Calculated properties

We ran derived from AMSET without the carriers' screening of phonons (r2SCAN's bands fitted to HSE06's, with spin-orbit coupling), and from the phonons' Boltzmann equation (r2SCAN) on rock-salt lanthanum phosphide (space group Fm-3m, #225) (temperature: 900, bands: hse06, carriers: electrons, doping: 19) and found that its peak n-type ZT at 900 K with the lattice thermal conductivity scaled from 300 K is 0.38.

We ran r2SCAN+U on Fe4PbSr6O10Br4Cl2 (space group P-4m2, #115) and found that its atomic volume is 19.3 Å³/atom.

We ran HSE on Al2Ge2O7 (space group C2/c) and found that its HSE06 lattice thermal conductivity in the a direction at 300 K from the phonon BTE is 12.61 W m-1 K-1, its κ_lat along the b axis at 300 K from the phonon Boltzmann equation in HSE06 is 13.49 W m-1 K-1, its κL along c at 300 K (HSE06, phonon BTE) is 13.42 W m-1 K-1, its phonon mean free path at 50% cumulative lattice thermal conductivity at 300 K (BTE, HSE06) is 118.1 nm, its average isotopically pure lattice thermal conductivity at 300 K (BTE, HSE06) is 13.27 W m-1 K-1 and its relative weight of the four-phonon channel in the scattering of phonons that carry heat, from HSE06-based Boltzmann transport at 300 K is 9.0 %.

We ran r²SCAN on Cu6TiWTe8 (space group F-43m) and found that its bulk modulus B0 is 34 GPa.

We ran r²SCAN on GaZn2SbSe2 (space group Imm2, #44) and found that its formation energy from the elements is -0.58 eV per atom.

When GeSi2N4 (space group P2_1/m, #11) is calculated with fully quasi-harmonic phonons in HSE06 (with r2SCAN's k-mesh correction), the directionally averaged coefficient of linear thermal expansion at 300 K from HSE06 within the full quasiharmonic approximation is 1.1 ppm/°C.

We ran HSE06 with spin-orbit coupling where it matters, over all directions on CaTe (calcium telluride) (space group P6_3/mmc, #194) and found that its average electron effective mass is 0.44 m_e.

We ran HSE on ordered CuInSe0.5S1.5 (space group C2, #5) and found that its formation energy from the elements is -0.62 eV per atom.

When Ba5O4 (space group Immm, #71) is calculated with r2SCAN+rVV10, the atomic volume is 24.0 Å³/atom.

When InZn2OF5 (space group P2_1, #4) is calculated with DD-r2SCANH with spin-orbit coupling, the calculated band gap Eg is 5.56 eV.

We ran r²SCAN on NbTi2BiK2O9 (space group Pmm2, #25) and found that its magnetization M is 0.00 μ_B/atom.

When InPdHfLi (space group F-43m, #216) is calculated with HSE, the calculated direct gap Eg^dir is 1.60 eV.

We ran HSE on GaCdTlCs2Te4 (space group P2_12_12_1, #19) and found that its calculated direct gap Eg^dir is 2.19 eV, its theoretical density is 5.17 g/cm³ and its formation energy with respect to competing phases is 11 meV atom⁻¹.

When ordered CaHf0.25Ti0.75SiO5 (space group P-1, #2) is calculated with PBE0, the formation energy from the elements is -3.23 eV per atom.

We ran strained cells' levels (r2SCAN, without spin-orbit coupling) on ThSrN2 (space group R-3m, #166) (temperature: 600, bands: hse06, carriers: holes, doping: 19) and found that its deformation potential E_def of the valence band is 1.9 eV.

When BiIrMg (space group F-43m, #216) is calculated with r2SCAN+rVV10, the shear modulus G is 32 GPa and the tensile modulus is 86 GPa.

When InSnTe2 (space group P4/mmm) is calculated with r2SCAN+rVV10, the atomic volume is 30.7 Å³/atom.

We ran r2SCAN+rVV10 on TbTlTe2 (space group R-3m, #166) and found that its atomic volume is 34.3 Å³/atom.

When PbNb7Zr2 (space group R-3m, #166) is calculated with linear response in r2SCAN, the EPC constant λ is 1.17.

We ran r²SCAN on alpha-WB (space group I41/amd) and found that its shear modulus G is 221 GPa and its tensile modulus is 551 GPa. Measurements on WB (β, orthorhombic Bf CrB-type, Cmcm) find a Young's modulus of 608 GPa.

When Ga2TlI3 (space group P2_1/m, #11) is calculated with HSE, the calculated direct gap Eg^dir is 2.24 eV.

We ran r2SCAN+U on Ca2AgNi2V2O12As (space group P2_1/c, #14) (remark: the magnetic order is undecided) and found that its magnetization M is 0.00 μ_B/atom.

We ran r2SCAN+rVV10 on ZnAlSbTe (space group R3m) and found that its atomic volume is 28.7 Å³/atom.

When TaTi2HfN4 (space group P-3m1, #164) is calculated with linear response in r2SCAN, the EPC constant λ is 0.56.